DFT results

With r2SCAN+rVV10, we obtain for the reaction N-Hf(NH2)2(NMe2)* + NH3 → N-Hf(NH2)3* + HNMe2 (co-reactant's ligand exchange; following N-H* + Hf(NMe2)4 → N-Hf(NMe2)3* + HNMe2 and then N-Hf(NMe2)3* + NH3 → N-Hf(NH2)(NMe2)2* + HNMe2 and then N-Hf(NH2)(NMe2)2* + NH3 → N-Hf(NH2)2(NMe2)* + HNMe2; the grafted Hf is bonded to one N, one NH and one NH2 of the surface) on β-Si3N4(0001) bearing 6.0 NH2 groups and 6.0 NH groups per nm² (in-plane supercell area 1.50 nm²) a length of the newly formed Hf-N bond in the product of 2.03 Å.